According to r²SCAN ΔSCF on r²SCAN+rVV10 geometries, an O atom (bonded to C, and to Al of the surface) of intact adsorbed acetic acid on bare NiAl(110) (coverage 1.08 per nm²) (remark: its lab check passed, but had no case like this; at best metastable, as a reacted form is lower) has a core-level O 1s binding energy (from the Fermi level, calibrated to one measured line) of 532.77 eV.

At the DFT (PBEsol) level, the Al vacancy on Al/Y-terminated C15 Al2Y(110) (ideal surface with the energetically preferred termination) (remark: the same calculation in r2SCAN missed its lab check on pure metals' adatoms; its lowest form is Y vacancy plus Y on Al's site; this ideal face wouldn't be stable in equilibrium) shows a migration barrier (along [-110]) of 0.96 eV, an activation energy of diffusion, formation plus migration (along [-110], stoichiometric crystal at 300 °C) of 1.63 eV and a saddle-point energy relative to the unreconstructed defect (along [-110]) of 0.76 eV.

At the DD-r²SCAN level, As on C's site next to O on C's site in C (Fd-3m) (in its lowest form at each charge) shows a relaxation volume (charge +1, Fermi level at the valence band top) of 12.3 Å³, a relaxation volume (charge +1, Fermi level at the conduction band bottom) of 13.2 Å³, a slope of the formation energy with tensile biaxial strain in the (001) plane (charge +1, Fermi level at the valence band top, minimum over orientations) of -808 meV/%, a slope of the formation energy with tensile biaxial strain in the (001) plane (charge +1, Fermi level at the valence band top, maximum over orientations) of -316 meV/%, a slope of the formation energy with tensile strain under uniaxial stress along [110] (charge +1, Fermi level at the valence band top, minimum over orientations) of -496 meV/% and a slope of the formation energy with tensile strain under uniaxial stress along [110] (charge +1, Fermi level at the valence band top, maximum over orientations) of -40 meV/%.

According to DFT (PBEsol), Rh2P (Fm-3m) (r2SCAN structure) has a mean Fermi velocity of 8.85 ×10⁵ m/s.

At the rev-vdW-DF2//r²SCAN+rVV10 level, the reaction Ca(acac)* + F* + Hacac(g) → Ca(acac)2* + HF(g) at a top Ca atom (originally bonded to 7 F) on (111)-oriented CaF2 surface (1.52 nm² slab cell) (remark: not checked against measurements; crowded by its periodic images) shows a reaction energy of the ligand's uptake of 0.50 eV.

According to r2SCAN meta-GGA, an O atom (bonded to 1 In, 1 Ga and 1 Zn; 3.38 Å from the defect) at interstitial H (charge -1; as H on metal; nearest metals In at 1.9 Å, In at 2.1 Å, Ga at 3.1 Å, Zn at 3.3 Å and Zn at 3.5 Å) in amorphous InGaZnO4 of low density (5.24 g/cm³) (remark: not checked against measurements; a learned potential made the glass; usually not the lowest form at this charge; without the cell's charged background, about 0.2 eV higher per unit of positive charge; with the core hole its sign may differ) has an initial-state O 1s binding-energy shift (relative to its element's mean in the defect-free film) of -0.14 eV and an initial-state O 1s binding-energy shift (relative to the same atom without the defect) of 0.09 eV.

According to DFT (PBEsol), monoclinic (P21/c) HfO2 with Al on 12.5% of the cation sites and compensating vacancies on 3.12% of the O sites (clamped to the polar phase's (001) plane at 0% biaxial strain, in its own lowest orientation, one quasi-random Hf28Al4O62 cell) (remark: not checked against measurements) has a mean static permittivity (at fixed strain) of 18.3, a static permittivity normal to the film (at fixed strain, with its long axis along the film's normal and its twofold axis in the film's plane) of 15.1, a mean optical permittivity of 4.80, a lowest principal static permittivity (at fixed strain) of 15.0, a middle principal static permittivity (at fixed strain) of 19.0 and a highest principal static permittivity (at fixed strain) of 20.9.

According to LAK + Landauer transport, the hcp Ru(0001) / 7 atomic planes of Ta-terminated rock-salt TaN(111) / fcc Cu(111) junction (bottom layer first, near-coincidence cell with 12, 9 and 13 surface unit cells, strain no more than 1.4%, twist angles between neighbouring crystals' close-packed directions θ_1 = 30°, θ_2 = 14°) (remark: the same calculation in r2SCAN missed its lab check on sharp joins of pure metals; an idealized interface; a lower structure may exist) has a specific resistance of 1.62 fΩ m², a mean electron reflection probability (incident from the lower Ru) of 75.6 %, a mean electron reflection probability (incident from the upper Cu) of 61.9 % and a Landauer conductance per area of 0.4237 ×10¹⁵ S/m².

At the r²SCAN on r²SCAN+rVV10 geometries level, a surface Ta atom (bonded to 5 N, and to Si of the adsorbate; 0.6 Å below the adsorbate-free surface's top heavy atom) beside reacted SiMe3(NHSiMe3) (split into C3H10NSi (on Ta) and C3H9Si (on Ta)) on distorted cubic TaN(100) without adsorbates (surface coverage 0.65 nm⁻²) (remark: the thin slab distorts; the surface is metastable, as it has a lower form; other products may be lower) shows a Bader charge of Ta (ground state) of 1.79 e and a Bader charge of Ta (with the core hole, counting its charge) of 1.22 e.

At the PBEsol ΔSCF on r²SCAN+rVV10 geometries level, an O atom (bonded to S, and to Rh of the surface) of intact adsorbed SOCl2 on bare (111)-oriented rhodium surface (surface coverage 1.01 nm⁻²) (remark: not checked against measurements; at best metastable, as a reacted form is lower) shows a core-level O 1s binding-energy shift (relative to O bonded to S in gaseous SOCl2, after adding the adsorbate-free surface's work function) of -2.86 eV.

At the r²SCAN with a full core hole level, an O atom (of a hydroxyl; neighbours Ga at 1.89 Å (which has 4 O), In at 2.17 Å (6 O); H at 0.994 Å; 0.99 Å from the defect) at interstitial H (charge +1; as a hydroxyl; nearest metals Ga at 2.4 Å, In at 2.5 Å, Ga at 2.7 Å, Ga at 2.8 Å and In at 3.2 Å) in a-In–Ga–Zn–O with cation ratio In:Ga:Zn = 2:2:1 (broadened by 1 eV, energy scale aligned to the experimental peak of ZnO) (remark: not checked against measurements; a learned potential made the glass) shows a peak cross-section of the O K-edge absorption (the only peak) of 1.50 Mb.

At the optB88-vdW//rev-vdW-DF2 level, the net deposition reaction TiBr4 (g) + 2 Si2H6 (g) -> TiSi2 (s) + 2 SiBr2 (g) + 6 H2 (g) (remark: this method missed its lab check, putting depositions too far uphill) shows an electronic reaction energy of 2.67 eV, a reaction free energy with each gas at 1 bar (200 °C) of -0.33 eV, a reaction free energy with each gas at 1 bar (300 °C) of -0.89 eV and a reaction free energy with each gas at 1 bar (400 °C) of -1.45 eV.